Calculated properties

Crystal	Space group	System	Theory	Remark	Result
a-InGaZnO4 (cooling rate 3 K/ps)	-	In atom (bonded to 5 O at 2.09 to 2.31 Å), melt-quench model no. 5, without defects	LAK on r²SCAN geometries	such values missed their lab check, which had only other elements; a learned potential made the glass	¹¹⁵In quadrupolar coupling constant C_Q -142 MHz
SrHg3	P63/mmc	r2SCAN-relaxed structure	HSE06 + Boltzmann transport with a constant mean free path	the same calculation in r2SCAN missed its lab check; a component's sign depends on the scattering that is assumed	low-field Hall coefficient R0 for H ∥ a at T = 295 K -3.19 ×10⁻¹⁰ m³/C; ordinary Hall resistivity per unit field ρH/B at 295 K for weak B along c (negative for electron-like conduction) 1.98 ×10⁻¹⁰ m³/C; direction-averaged ordinary low-field Hall coefficient RH at 295 K (negative for electrons) -1.47 ×10⁻¹⁰ m³/C
silicon-I	-	oxygen-sulfur pair (O_i–S_Si), charge 0, Cs symmetry, atom: the defect's S, with 3 Si and 1 O as neighbours	r²SCAN	-	on-site IFC along the stiffest principal axis (rest of the lattice fixed) 15.3 eV/Å²; on-site force constant along the intermediate principal axis (all other atoms fixed) 6.54 eV/Å²; minimum principal value of the onsite force-constant tensor Φii (all other atoms clamped) 5.09 eV/Å²
amorphous 1:3:2 indium-gallium-zinc oxide	-	Ga atom (bonded to 4 O; 3.32 Å from the defect) at interstitial H (charge -1; as a hydroxyl; nearest metals Ga at 2.3 Å, Zn at 2.6 Å, Ga at 2.7 Å, Zn at 2.9 Å and Zn at 3.3 Å)	r²SCAN	not checked against measurements; a learned potential made the glass; metals trap two of the electrons, and in HSE06 such forms are almost never as stable as charge +1; without the cell's charged background, about 0.2 eV higher per unit of positive charge; with the core hole its sign may differ	ΔEB(Ga 1s, initial state) with respect to the pristine-film Ga average -0.12 eV; initial-state chemical shift of the Ga 1s XPS binding energy from the same atom's defect-free value -0.20 eV
vacancy-compensated Er-doped Pca2₁ HfO2, Er on 6.25% of cation sites and vacancies on 1.56% of O sites	-	(111) film, +2% epitaxial strain, one Hf30Er2O63 SQS supercell	LDA	not checked against measurements	εr^S (static, mean) 23.9; out-of-plane static dielectric constant at fixed strain 22.6; tr(ε∞)/3 5.08; ε11^S (static, a = long axis) 20.3; κ along b (static, fixed strain) 25.5; static relative permittivity εr along the polar c-axis at constant strain 25.8
gaseous SbH2Ph	-	name: dihydrido(phenyl)antimony	PBE0-D3(BJ)//ωB97X-D3(BJ)	not checked against measurements; the ion is at best metastable	adiabatic electron affinity Eea -0.27 eV; first VDE of the corresponding monoanion 0.79 eV
rearranged form of bare β-Ga2O3(010), after replacing 10.2 O per nm² by S	-	reaction O(surface) + 1/2 S2(g) → S(surface) + 1/2 O2(g), in-plane supercell area: 1.37 nm2	RPBE//r²SCAN+rVV10	not checked against measurements; a rebuilt layer, which a real surface needn't reach	mean reaction energy between zero coverage and this coverage 1.11 eV
monoclinic As2Se3	P21/c	interstitial B	DD-RSH-CAM	a lower state may be missing; this method missed its lab check	donor level (+/0) above Ev 1.16 eV; donor level (+/0) below Ec 1.02 eV; acceptor level (0/-) above Ev 1.41 eV; acceptor level (0/-) below Ec 0.78 eV
monoclinic HfO2	P21/c	C on O's site next to interstitial H, charge +1, at a 3-fold site of O, C1 symmetry	RPBE at r²SCAN's lattice	-	bond length r(H–C) in the defect centre 1.089 Å
the gas-phase dissociative electron attachment e⁻ + W(CO)(PH3) → W(PH3)⁻ (rearranged) + CO	-	-	PBE0-D3(BJ)//ωB97X-D3(BJ)	not checked against measurements	thermochemical threshold at 0 K -0.03 eV
ZnEt2 adsorbed on bare monoclinic ZrO2(-111)	-	adsorbed as the whole molecule, 0.75 per square nanometre	r²SCAN+rVV10	-	deformation energy of the surface 0.28 eV; E_def(adsorbate) 0.50 eV; interaction energy of adsorbate and substrate frozen in their adsorbed geometries -2.37 eV; dispersion component of the adsorption energy from the nonlocal correlation functional -0.59 eV
α-quartz SiO2(0001) surface with a geminal silanol density of 9.7 nm⁻²	-	ordered monolayer of the aminosilane C8H21NSi (O-H* + R-SiMe2(NMe2) → O-SiMe2R* + HNMe2, R = butyl)	r²SCAN+rVV10 on rev-vdW-DF2 geometries	this kind of calculation missed its lab check	molecular areal density of lowest energy per molecule (candidates 1.95, 2.44 and 3.25) 1.95 molecules/nm²
cyclo[C(CHCH3)CHCHCHCH] adsorbed on Al/Co-terminated CoAl(110)	-	-	detailed balance with unit sticking on RPBE//rev-vdW-DF2	the same calculation in rev-vdW-DF2 missed its lab check on binding energies	log10 k_des (s⁻¹) at 200 °C 10.6; log10 k_des (s⁻¹) at 300 °C 11.9; log10 k_des (s⁻¹) at 400 °C 12.9
TiN(100) (clean surface)	-	reaction [CH3O]* + Mo(PhEt)2 → [CH3O]Mo(PhEt)* + PhEt (Mo(PhEt)2 = bis(ethylbenzene)molybdenum) at a full inhibitor layer of trimethoxy(propyl)silane (bound by Si(nPr)(OMe)3 → SiC5H13O2* + CH3O*; 1.7 per nm²), less one molecule per cell,, 1.78 nm² periodic slab model	optB88-vdW//r²SCAN+rVV10	not checked against measurements; from a constrained structure, not a true saddle; its electronic state is in doubt	transition-state energy relative to the separated reactants 1.36 eV; activation energy from the adsorbed state 2.53 eV
w-AlN with 6.25% Si and 2.08% compensating vacancies on the cation sublattice	-	(0001) film, -3% epitaxial strain, one Al44Si3N48 SQS supercell	r²SCAN+rVV10	this method missed its lab check	ε∞ (E ⊥ c) 4.14; high-frequency dielectric constant parallel to the c axis 4.41
the gas-phase ion-pair formation e⁻ + NHiPr → (CH3)2CNH⁺ + H⁻ + e⁻	-	parent molecule: isopropylaminyl radical	CCSD(T)//ωB97X-D3(BJ)	not checked against measurements	thermochemical threshold at 0 K 9.39 eV
Zr2Au	I4/mmm	r2SCAN-relaxed structure	LAK	the lattice has imaginary phonons at 295 K in one or more functionals	a-axis ρ₀λ figure of merit in the constant-mean-free-path approximation 19.3 ×10⁻¹⁶ Ω m²; ρ₀λ product along c (constant mean free path approximation) 23.5 ×10⁻¹⁶ Ω m²; resistivity times electron mean free path (same λ for all states, from the directional mean of the conductivity) 20.5 ×10⁻¹⁶ Ω m²
gaseous tetrakis(tert-butoxo)zirconium (Zr(OtBu)4)	-	O atom (bonded to C and Zr; one of 4 alike), isolated-molecule calculation	RPBE ΔSCF on r²SCAN+rVV10 geometries	its lab check passed, but lacked some of these elements	O 1s CEBE (vs. vacuum, calibrated to one measured line) 535.96 eV; ΔEB(O 1s) relative to O bound to 2 H in H2O(g) -3.94 eV
HZO (HfZrO4)	Pc	oxygen-hydrogen pair (O_i–H_i), chemically ordered alloy, most stable configuration at every charge state	HSE06	not checked against measurements	transition level (-/3-) above Ev 4.22 eV; rate of change with pressure of ET − EV for the (-1/-3) level 5 meV/GPa; pressure coefficient of the depth of the (-1/-3) charge transition level below the conduction band edge 6 meV/GPa
amorphous Ga-Zn-O with Ga:Zn = 1:5	-	Zn atom (bonded to 4 O; 3.18 Å from the defect) at interstitial H (charge +1; as a hydroxyl; nearest metals Zn at 2.3 Å, Zn at 2.4 Å, Zn at 2.5 Å, Zn at 2.7 Å and Zn at 2.7 Å)	r²SCAN	not checked against measurements; a learned potential made the glass; includes a lasting rearrangement of the glass; without the cell's charged background, about 0.2 eV higher per unit of positive charge; with the core hole its sign may differ	ΔEB(Zn 1s, initial state) with respect to the pristine-film Zn average 0.07 eV; initial-state chemical shift of the Zn 1s XPS binding energy from the same atom's defect-free value -0.04 eV
gas-phase reaction Si(OMe)3(OSiMe3) → Si(OMe)3 + OSiMe3	-	-	a collision-limit estimate on CCSD(T)//PBE0-D3(BJ)	not checked against measurements	upper bound on log10(k∞/s⁻¹) at 200 °C -47.1; upper bound on log10(k∞/s⁻¹) at 300 °C -35.4; upper bound on log10(k∞/s⁻¹) at 400 °C -27.1
gaseous MoO2(Me-amd)2	-	name: bis(N,N'-dimethylacetamidinato)dioxomolybdenum	ωB97M-V without VV10//ωB97X-D3(BJ)	-	total dipole moment 6.24 D
amorphous 3:1:2 indium-gallium-zinc oxide	-	In atom (bonded to 6 O at 2.12 to 2.35 Å), melt-quench model no. 3, without defects	HSE06 on r²SCAN geometries	such values missed their lab check, which had only other elements; a learned potential made the glass	¹¹⁵In quadrupolar coupling constant C_Q -159 MHz
bixbyite Y2O3(111) after fluorination to 3.1 bridging F atoms per nm²	-	etch step HCl(g) → Cl (on 3 Y) + H (on 1 O) (HCl splitting its H-Cl bond, starting over Y and O), lateral cell size: 1.94 nm²	r²SCAN+rVV10	not checked against measurements; no saddle was found	Ea from the start of the path 0.00 eV
gas-phase dissociative ionization e⁻ + Ir(acac)(cod) → Ir(cod)⁺ + acac + 2 e⁻	-	acac: acetylacetonato, cod: 1,5-cyclooctadiene	ωB97M-V//ωB97X-D3(BJ)	not checked against measurements	thermochemical threshold at 0 K 10.99 eV
reactant complex of the gas-phase oxidative addition Ru(tmm)(CO)2 + SiH2Cl2 → RuH(SiHCl2)(tmm)(CO)2	-	singlet; tmm: trimethylenemethane	ωB97M-V//ωB97X-D3(BJ)	not checked against measurements	relative enthalpy at 298 K (vs. separated reactants) -64.7 kJ mol⁻¹
(001)-oriented SrTiO3/LaAlO3 perovskite superlattice	-	alternating 3 and 1 cation planes, zero stress	LDA	not checked against measurements	energy measured from the phase-separated perovskites 0.75 SrTiO3 + 0.25 LaAlO3 19.4 meV per formula unit
gas-phase ion-pair formation e⁻ + CH2=CMeCOOMe → CH3C(CH2)CO2⁻ + CH3⁺ + e⁻	-	parent molecule: methyl methacrylate	CCSD(T)//ωB97X-D3(BJ)	not checked against measurements	thermochemical threshold at 0 K 10.11 eV
HF-mediated Sn–O bond scission in the SnO2 model cluster Sn(OH)2F-OSn(OH)3 in water	-	3 additional explicit water molecules, 1 M etchant, pathway in which the metal first binds the incoming group	LC-ωPBE-D3(BJ)/SMD//B3LYP-D4	this method missed its lab check; rough, as its top isn't a saddle; the metal has fewer neighbors than in many solids, so may react far more easily than its film; the metal may hold too few waters; ωB97M-V's barriers on metals are below measured ones; forms with a further bridge, which can be much lower, were left out	Gibbs free energy barrier at 25 °C (largest rise from the reactants or any preceding minimum) 58.6 kJ mol⁻¹; lg(k/s⁻¹) per bond from Eyring theory at 25 °C and c(etchant) = 1 mol/L 2.5
Ni(dmap) adsorbed on Ni/Si-terminated NiSi(010) (axes b < a < c)	-	dmap: 1-dimethylamino-2-propoxide	rev-vdW-DF2	-	net charge of the adsorbed species by Bader analysis -0.82 e; Δφ on adsorption at 1.16 nm² per adsorbate -1.22 eV; largest harmonic frequency of the adsorbed species 3044 1/cm
2H-WS2	P63/mmc	Si on W's site	r²SCAN+rVV10	this charge state isn't settled	Q_Bader(Si), q = 0 2.32 e
wurtzite-phase AlN	-	(0001)-oriented film, +1% biaxial strain	r²SCAN+rVV10	this method missed its lab check	ε∞ (E ⊥ c) 4.22; high-frequency dielectric constant parallel to the c axis 4.39